At the PET-MAD-S 1.6 (machine-learned potential) level, VHfCN (space group R3m, No. 160) shows a lowest optical phonon at the zone centre (negative if imaginary) of 156.5 cm⁻¹.
According to r2SCAN+D4, MgZn5S4Se2 (space group P3m1, No. 156) (under 4 GPa) has a hole mass (harmonic mean over directions) of 0.457 m_e.
At the DFT-r2SCAN level, the thallium platinum bismuth oxide TlPtBiO6 (space group P312, No. 149) shows a density of 9.813 g/cm³, a mean distance to the nearest neighbour of 2.050 Å, a lattice constant a of 5.433 Å, a lattice constant c of 4.663 Å and a mean distance from the Bi site to its 6 nearest neighbours of 2.133 Å.
At the MS-PBEl level, 1T-SnSe2 (+1.5% isotropic strain within the (10-10) plane) shows a hole mass (harmonic mean over directions) of 0.462 m_e.
At the DFT (LDA) level, the holmium selenide HoSe (space group I4/mmm, No. 139) shows a computed band gap of 0.00 eV.
According to EAM (force field), Fe8PtNi intermetallic (space group P3m1, No. 156) (remark: without LO-TO splitting) has a top optical phonon of 279 cm⁻¹.
At the PBEsol+DMFT level, MnCo7 intermetallic (space group P-6m2, No. 187) shows a largest lasting moment of a d shell in the paramagnet of 1.503 μB, a largest instantaneous moment of a d shell of 2.515 μB and a mass enhancement of the quasiparticles of 1.973.
According to PET-OMAD-S+D3(BJ) (machine-learned potential), ordered Ga0.8Al0.2P (space group R3m, No. 160) (+2.4% isotropic strain within the (0001) plane) has a volume of 20.3 Å³ per atom.
At the DFT (LDA) level, Au3Cd intermetallic (space group I4/mmm, No. 139) (-1% uniaxial strain parallel to [110]) shows a density of states within about 0.2 eV of the Fermi level of 0.298 states/eV per atom, a mean Fermi velocity of 12.72 10⁵ m/s, an energy relative to the unstrained cell of 0.759 meV/atom and a uniaxial stress, positive in tension of -1.469 GPa.
At the DFT-HSE06 level, Sc2Rh4CdAl (space group P4/mmm) shows a computed band gap of 0.00 eV.
According to DFT (LDA), scheelite-type BaWO4 (space group I41/a) (-1% biaxial strain in the (100) plane) has a computed smallest direct gap of 4.642 eV.
According to DFT-PBEsol, the lithium barium chromium oxide Li2BaCrO4 (space group I-42m, No. 121) (fixed Li2SrCrO4 cell) has a net moment of 0.25 μB per atom.